First-principles data

Calculations on CaCoGe (P4/nmm) with r²SCAN yield a magnetic moment of 0.00 μ_B/atom.
Calculations on RbCaAs (P4/nmm) with r2SCAN+rVV10 yield a magnetic moment of 0.00 μ_B/atom.